Simulation summary

Calculations on Sc3Se2S (Immm) (+2% uniaxial strain along [001]) with DFT (PBEsol) yield a lowest zone-center optical phonon frequency (negative if imaginary) of 83.59 1/cm.

With PET-OMat-S (machine-learned potential), we obtain for Te (#152) (under uniaxial strain of +0.5% in the [0001] direction) a lowest zone-center optical phonon frequency (negative if imaginary) of 78.14 1/cm.

Calculations on LuAuSSe (#166) (constrained to the LuAgSSe lattice) with DFT (PBEsol) yield a lowest zone-center optical phonon frequency (negative if imaginary) of -73.69 1/cm.

Calculations on InGa4P4Sb (#160) (+2.25% shear deformation between [11-20] and [1-100]) with DFT (PBEsol) yield a lowest zone-center optical phonon frequency (negative if imaginary) of 36.35 1/cm.